When the reaction MoCp(CO)3* → MoCp(CO)2* + CO* on Mo(110) is calculated with r²SCAN+rVV10//rev-vdW-DF2 (remark: the same calculation in rev-vdW-DF2 missed its lab check), the forward activation barrier from the adsorbed reactant is 0.49 eV.

When COOH* → CO* + OH* on Pt(111) is calculated with rev-vdW-DF2 (remark: this method missed its lab check), the forward activation barrier from the adsorbed reactant is 0.58 eV.

When the reaction CH2OH* → CHOH* + H* on Ru(10-15) is calculated with RPBE//rev-vdW-DF2, the forward activation barrier from the adsorbed reactant is 0.39 eV.

When splitting of chemisorbed Co(CO) into a cobalt adatom and adsorbed CO on CoSi2(110) with a mixed cobalt/silicon termination is calculated with optB88-vdW//rev-vdW-DF2 (remark: the same calculation in rev-vdW-DF2 missed its lab check), the forward activation barrier from the adsorbed reactant is 0.59 eV.

When the reaction CH3C* → CH2C* + H* on Si-terminated IrSi(011) (axes b < a < c) is calculated with RPBE//rev-vdW-DF2, the forward activation barrier from the adsorbed reactant is 0.99 eV.

When the reaction Rh(C2H4)2(Cp)* → Rh(C2H4)2* + (Cp)* on Rh(111) is calculated with optB88-vdW//rev-vdW-DF2 (remark: the same calculation in rev-vdW-DF2 missed its lab check; the path may rise further; only an estimate, as no saddle converged), the forward activation barrier from the adsorbed reactant is 0.51 eV and the saddle-point energy with respect to the gaseous reactant is -0.86 eV.

We ran RPBE//rev-vdW-DF2 on SiI3CH3* → CH3* + SiI3* on Cu(111) (remark: the path may rise further; only an estimate, as no saddle converged; further bonds break past the saddle; the reactant is unbound in this method, so this means little; the top lies below the separated reactants or products) and found that its forward activation barrier from the adsorbed reactant is -0.02 eV.

When the elementary step Al(CH3)3Cl* → Al(CH3)2Cl* + CH3* on θ-CuAl2(001) with Al termination is calculated with r²SCAN+rVV10//rev-vdW-DF2 (remark: the same calculation in rev-vdW-DF2 missed its lab check; the saddle has no imaginary mode on a rigid slab; an earlier saddle may be higher), the forward activation barrier from the adsorbed reactant is 0.36 eV.

We ran optB88-vdW//rev-vdW-DF2 on the reaction Ta((CH3)3CNH)N* → Ta((CH3)3CN)N* + H* on N-terminated ε-TaN(10-11) (remark: the same calculation in rev-vdW-DF2 missed its lab check; the barrier may be too low, as DFT didn't follow the whole path) and found that its forward activation barrier from the adsorbed reactant is 0.93 eV.

We ran rev-vdW-DF2 on cleavage of hydrogen from surface-bound CNH2, with CNH and H both staying adsorbed, on tetragonal WSi2(112) terminated by silicon (remark: this method missed its lab check; the surface itself rearranges) and found that its forward activation barrier from the adsorbed reactant is 1.03 eV.

When the reaction Rh(acac)(CO)2* → Rh(CO)2* + acac* on Si-terminated MnP-type RhSi(011) (axes b < a < c) (acac: acetylacetonate) is calculated with rev-vdW-DF2 (remark: this method missed its lab check), the forward activation barrier from the adsorbed reactant is 0.10 eV and the saddle-point energy with respect to the gaseous reactant is -2.81 eV.

We ran RPBE//rev-vdW-DF2 on the reaction Ti(CH3)Cl* → Ti(CH3)* + Cl* on N/Ti-terminated TiN(100) and found that its forward activation barrier from the adsorbed reactant is 1.51 eV.

We ran r²SCAN+rVV10//rev-vdW-DF2 on the elementary step *SiHCl3 → *SiHCl2 + *Cl on tetragonal-phase MoSi2(110) with mixed Mo/Si termination (remark: the same calculation in rev-vdW-DF2 missed its lab check) and found that its forward activation barrier from the adsorbed reactant is 0.21 eV and its saddle-point energy with respect to the gaseous reactant is -1.61 eV.

When the reaction AlFI* → AlI* + F* on Al-terminated γ-TiAl(110) is calculated with RPBE//rev-vdW-DF2, the forward activation barrier from the adsorbed reactant is 0.49 eV.

When the surface reaction Ru(CH3CH(CH2)CH3)F4(ads) → RuF4(ads) + CH3CH(CH2)CH3(ads) on Al-terminated RuAl(100) is calculated with RPBE//rev-vdW-DF2 (remark: only an estimate, as no saddle converged), the forward activation barrier from the adsorbed reactant is 1.76 eV.

When SiH3CH3* dissociation into CH3* and SiH3* on the Co/Si-terminated CoSi(100) surface is calculated with r²SCAN+rVV10//rev-vdW-DF2 (remark: the same calculation in rev-vdW-DF2 missed its lab check; it probably has a faster way to split; the slab's lower magnetic state isn't used), the forward activation barrier from the adsorbed reactant is 1.00 eV and the saddle-point energy with respect to the gaseous reactant is -0.47 eV.